Calculated properties

GaCu2PtSc4 [R-3m, no. 166] by r²SCAN+rVV10 -> E_f -0.69 eV/atom
BaSiH6 [Fm-3m, no. 225] by GGA-PBEsol -> electron effective mass 0.41 m0